crystal & system & method & remark & bond length C-H [Å] & bond length C-O [Å] & bond length C-C [Å] & height above the adsorbate-free surface's top heavy atom [Å] \\
\hline
CH3-functionalized a-SiO2 with 4.1 Si-CH3 sites per nm² & C atom (in a molecule with no bond to the surface; bonded to 2 H, O and C; one of 4 alike) of intact adsorbed Si(OEt)4, surface concentration Γ = 0.69 nm⁻² & r2SCAN+rVV10 & one small patch, and a learned potential made the glass & 1.09 & 1.43 & 1.51 & -1.0 \\